DFT results

## In₂BNP₂ (space group Cm, monoclinic)
vdW-DF2 results
density of states within about 0.2 eV of the Fermi level: 0.046 states/eV per atom

## Zn₂Cd₂LaBa (space group P3̄m1, trigonal)
r2SCAN results
density of states within about 0.2 eV of the Fermi level: 0.862 states/eV per atom
Drude plasma energy (mean over directions): 3.437 eV
Drude plasma energy (in the basal plane): 4.028 eV
Drude plasma energy (along c): 1.729 eV
resistivity times mean free path, ρλ (mean over directions): 17.20 10⁻¹⁶ Ω m²
resistivity times mean free path, ρλ (in the basal plane): 13.32 10⁻¹⁶ Ω m²

## SrAlPd2Ga (space group I-4m2), on the lattice of SrMgPd2Ga
r2SCAN+rVV10 results
density of states within about 0.2 eV of the Fermi level: 0.463 states/eV per atom

## Au2AgIn (space group P4/mmm)
WC results
density of states within about 0.2 eV of the Fermi level: 0.354 states/eV per atom
mean Fermi velocity: 10.10 10⁵ m/s